Hf4MnFe3 (P4/mmm) | optPBE-vdW | total magnetic moment per atom: 0.03 Bohr magnetons per atom
AlCdGaS<sub>2</sub>Te<sub>2</sub> (C2, no. 5) | DFT (r2SCAN) | computed band gap: 1.67 eV
Al<sub>5</sub>Ti<sub>6</sub>V (P2/m, no. 10) | AM05 | computed band gap: 0.00 eV
NiPtRu<sub>2</sub>Si<sub>2</sub> (P4/mmm, no. 123) | SevenNet-l3i5 (machine-learned potential) | K<sub>0</sub>: 255 GPa